DFT results

gas-phase dissociative electron attachment e⁻ + AlMe(CF3) → Al(CF3)⁻ + CH3 by CCSD(T)//ωB97X-D3(BJ) (remark: not checked against measurements) → thermochemical onset at 0 K 1.10 eV
the gas-phase ion-pair formation e⁻ + SiH2(OMe) → SiH2⁻ + OCH3⁺ (rearranged) + e⁻ by ωB97M-V//ωB97X-D3(BJ) (remark: not checked against measurements) → thermochemical onset at 0 K 9.75 eV
dissociative electron capture by CrCl to give Cr + Cl⁻ in the gas phase by B2GP-PLYP-D3(BJ)//ωB97X-D3(BJ) (remark: not checked against measurements) → thermochemical onset at 0 K 0.33 eV
dissociative electron capture by GaI to give Ga + I⁻ in the gas phase by PBE0-D3(BJ)//ωB97X-D3(BJ) (remark: not checked against measurements) → thermochemical onset at 0 K 0.52 eV
gas-phase negative ion formation via e⁻ + TiCl3(OSiH3) → TiCl2(OSiH3) + Cl⁻ by ωB97M-V//ωB97X-D3(BJ) (remark: not checked against measurements; unsure, as CCSD(T) disagrees) → thermochemical onset at 0 K 0.18 eV
dissociative electron attachment to gas-phase FeI(CO)2 yielding Fe(CO)2⁻ + I by PBE0-D3(BJ)//ωB97X-D3(BJ) (remark: not checked against measurements; a ground state's spin is unsure) → thermochemical onset at 0 K 2.06 eV
Br⁺ fragment ion production via e⁻ + TiBr3 → TiBr2 + Br⁺ + 2e⁻ in the gas phase by PBE0-D3(BJ)//ωB97X-D3(BJ) (remark: not checked against measurements) → thermochemical onset at 0 K 15.51 eV
the gas-phase dissociative ionization e⁻ + Hf(MeCp)Me → Hf(MeCp) + CH3⁺ + 2 e⁻ by r2SCAN-D4//ωB97X-D3(BJ) (remark: not checked against measurements) → thermochemical onset at 0 K 13.13 eV
gas-phase dissociative electron attachment e⁻ + InCl2(OMe) → InCl2 + OCH3⁻ by CCSD(T)//ωB97X-D3(BJ) (remark: not checked against measurements) → thermochemical onset at 0 K 1.45 eV
gas-phase dissociative ionization e⁻ + SiMe3(OMe) → SiMe2(OMe)⁺ + CH3 + 2 e⁻ by B2GP-PLYP-D3(BJ)//ωB97X-D3(BJ) (remark: not checked against measurements) → thermochemical onset at 0 K 9.81 eV
gas-phase dissociative electron attachment e⁻ + Si(NMe2)(OMe) → Si(OMe) + NMe2⁻ by PBE0-D3(BJ)//ωB97X-D3(BJ) (remark: not checked against measurements) → thermochemical onset at 0 K 3.41 eV
gas-phase ion-pair formation e⁻ + SiH3(OSiMe3) → SiH3⁻ + OSiMe3⁺ (rearranged) + e⁻ by CCSD(T)//ωB97X-D3(BJ) (remark: not checked against measurements) → thermochemical onset at 0 K 10.19 eV